First-principles data

We ran r²SCAN on Pd14CuBi (space group Amm2) and found that its volume is 15 Å³/atom. When tetragonal Bi₂CuO₄ (space group No. 108) is calculated with r²SCAN, the nearest neighbours (Cu–O) is 1.93 Å and the nearest neighbours (Bi–O) is 2.20 Å. We ran r2SCAN+rVV10 on rhombohedral La₇PCl₁₂ (space group No. 148) and found that its electrons per atom (filled shells, Cl 3p) is 5.4 and its band centre from the valence band top (filled shells, Cl 3p) is -5.69 eV. We ran r²SCAN on orthorhombic Nb₂Rh₃Pt₃ (space group No. 47) and found that its reflectance (450 nm) is 64 %, its reflectance (550 nm) is 61 %, its reflectance (633 nm) is 63 % and its reflectance (650 nm) is 64 %. We ran r²SCAN on Ni5Pt4 (space group C2/m) and found that its sizes of spin moments (with spin-orbit coupling, Ni) is 0.90 μB, its sizes of spin moments (with spin-orbit coupling, Pt) is 0.38 μB and its net spin moment (with spin-orbit coupling) is 5.63 μB per formula unit. When Sr3Ag2Al4 (space group C2/m) is calculated with r²SCAN, the plasma frequency is 3.18 eV, the rms Fermi velocity is 4.57 ×10⁵ m/s, the resistivity times mean free path is 24.0 ×10⁻¹⁶ Ω m², the lowest plasma frequency is 2.24 eV, the highest plasma frequency is 4.07 eV and the resistivity times mean free path along best axis is 15.1 ×10⁻¹⁶ Ω m². When trigonal Ba₃Y₂OsO₉ (space group No. 164) is calculated with r²SCAN, the mean Bader charge (Ba) is 1.58 e, the mean Bader charge (Y) is 2.18 e, the mean Bader charge (Os) is 2.57 e and the mean Bader charge (O) is -1.30 e. We ran r²SCAN on trigonal SrScGa₂Al₂ (space group No. 164) and found that its colour CIELAB (L*) is 76, its colour CIELAB (a*) is 2, its colour CIELAB (b*) is 1 and its colour CIELAB (C*) is 2. We ran r²SCAN on monoclinic RbPbAsO₄ (space group No. 11) and found that its electron mass (along a) is 0.49 m_e and its electron mass (along b) is 0.69 m_e. When orthorhombic Fe₁₄NiIr (space group No. 65) is calculated with r²SCAN, the net magnetic moment is 2.5 μB/atom. We ran r2SCAN+U on cubic RbPuO₃ (space group No. 221) and found that its energy above hull is 45 meV/atom and its density is 7.90 g/cm³. When KAgInF6 (space group C2) is calculated with HSE06, the calculated least direct gap is 2.88 eV.